DFT results

WC gives Be4O3Se [P-43m] (remark: doubtful: it includes the strain energy of another functional's geometry) an alloy formation enthalpy from the F-43m parent compounds BeSe and BeO of 419.4 meV atom⁻¹.